Calculated properties

BaZnSnAs (space group I4/mmm) by r2SCAN+rVV10 → shear modulus 27 GPa, Young's modulus 69 GPa
Ir3In3Ge4 (space group Im-3m) by r²SCAN → shear modulus 56 GPa, Young's modulus 147 GPa
hexagonal hafnium(III) nitride (space group #194) by r²SCAN → shear modulus 190 GPa, Young's modulus 463 GPa; vs measured: HfN (NaCl type, Fm-3m): Young's modulus 464 GPa; HfN (cubic, Fm-3m): shear modulus 202 GPa
BaPbMnReO6 (space group Imm2) by r²SCAN → shear modulus 43 GPa, Young's modulus 111 GPa